{"compound": "CrCa3N3", "space_group": "Cmcm, orthorhombic", "system": "neutral calcium vacancy (site 1 of 2), relative to the pure elements, supercell of 28 atoms", "method": "r2SCAN", "defect formation energy [eV]": 1.78}
{"compound": "ZrSrN2", "space_group": "R-3m, rhombohedral", "system": "neutral zirconium-on-strontium antisite, relative to the pure elements, supercell of 52 atoms", "method": "HSE06", "remark": "doubtful: it includes the strain energy of another functional's geometry", "defect formation energy [eV]": -1.11}
{"compound": "Pd5PtLa2", "space_group": "Pbam, orthorhombic", "system": "neutral lanthanum-on-palladium antisite (site 3 of 3), relative to the pure elements, supercell of 32 atoms", "method": "HSE06", "remark": "doubtful: it includes the strain energy of another functional's geometry", "defect formation energy [eV]": 1.50}
{"compound": "Pd12Zr3Sc", "space_group": "P4/mmm, tetragonal", "system": "neutral zirconium-on-palladium antisite (site 1 of 5), relative to the pure elements, supercell of 32 atoms", "method": "r2SCAN", "defect formation energy [eV]": 2.59}